Computed values

Within DFT (PBEsol), wurtzite gallium phosphide (+1% isotropic strain within the (11-20) plane) is found to have a lowest Γ-point phonon frequency excluding acoustic modes (imaginary reported as negative) of 75.66 cm⁻¹.
Within DFT (PBEsol), tetragonal CuNi2Co (P4/mmm) (same cell size and shape as CoPt2Cu) is found to have a lowest Γ-point phonon frequency excluding acoustic modes (imaginary reported as negative) of 97.52 cm⁻¹.
NiTe2 (Pnnm) was studied in PET-OMat-S (machine-learned potential), where its lowest Γ-point phonon frequency excluding acoustic modes (imaginary reported as negative) equals 74.20 cm⁻¹.
cubic Si4GeSn3 (P-43m) was studied in r2SCAN meta-GGA, where its lowest Γ-point phonon frequency excluding acoustic modes (imaginary reported as negative) equals 75.00 cm⁻¹.
Within HISS, tetragonal magnesium indium selenide (I-42m) (-0.8% isotropic strain within the (110) plane) is found to have a lowest Γ-point phonon frequency excluding acoustic modes (imaginary reported as negative) of 69.15 cm⁻¹.
trigonal Mo3ZrS5Te3 (P3m1) was studied in r2SCAN+D3(BJ), where its lowest Γ-point phonon frequency excluding acoustic modes (imaginary reported as negative) equals 17.31 cm⁻¹.
Within DFT (PBEsol), monoclinic Cu2Y2Zn2As3P (Cm) (+1% isotropic strain within the (001) plane) is found to have a lowest Γ-point phonon frequency excluding acoustic modes (imaginary reported as negative) of 62.65 cm⁻¹.
Within DFT (PBEsol), rhombohedral AlLaB2O6 (R-3) is found to have a lowest Γ-point phonon frequency excluding acoustic modes (imaginary reported as negative) of 104.6 cm⁻¹, a relative permittivity εr (electronic contribution, averaged over directions) of 3.516, a n∞ (orientational average) of 1.875 and a signed birefringence (nε − nω) of -0.088.
tetragonal Mn2YGeSi (I4mm) was studied in HSE12s (remark: doubtful), where its lowest Γ-point phonon frequency excluding acoustic modes (imaginary reported as negative) equals 138.2 cm⁻¹.
Within MACE-MPA-0 (machine-learned potential), rhombohedral Al2InBAs4 (R3m) is found to have a lowest Γ-point phonon frequency excluding acoustic modes (imaginary reported as negative) of 42.03 cm⁻¹.
YPd (Cmcm) (on the lattice of YNi) was studied in HSE06 hybrid DFT (remark: doubtful: it relaxed to a cell whose proportions differ from the given one's by over 8%), where its lowest Γ-point phonon frequency excluding acoustic modes (imaginary reported as negative) equals 98.17 cm⁻¹.
Within HSE06 hybrid DFT, orthorhombic Sn3Rh3Zr3Li2Na (Imm2) (P = 6 GPa) is found to have a lowest Γ-point phonon frequency excluding acoustic modes (imaginary reported as negative) of 108.5 cm⁻¹.